At the PBEsol+U level, CdMg3Se3Te in #160 shows an electron band mass of 0.16 mₑ.
At the HSE06+D3(BJ) level, GeGaAsSe in P3m1 (remark: doubtful) shows an electron band mass of 0.24 mₑ.
According to r2SCAN+D3(BJ)-ATM, ScInSe2O6F2 in #6 has an electron band mass of 1.63 mₑ.
At the r²SCAN level, GeBi2Se4 in R3m shows an electron band mass of 0.27 mₑ.
According to PBEsol, CsKLuInCl6 in #146 has an electron band mass of 0.89 mₑ.
According to r2SCAN+rVV10, Pb2SeBr2 in #166 has an electron band mass of 0.28 mₑ.
At the r²SCAN level, Rh4Bi4SeS3 in #146 shows an electron band mass of 0.47 mₑ.
According to LDA, KInS2 in #156 has an electron band mass of 0.20 mₑ.
According to PBEsol, Ga4BNP4 in #8 has an electron band mass of 0.33 mₑ.
At the r2SCAN+rVV10 level, CaZr2TeO8 in #65 shows an electron band mass of 0.80 mₑ.
At the r2SCAN-L level, Mg4SiGeO8 in #156 shows an electron band mass of 0.45 mₑ.
At the BLYP level, NaAgMgSnS4 in #82 shows an electron band mass of 0.26 mₑ.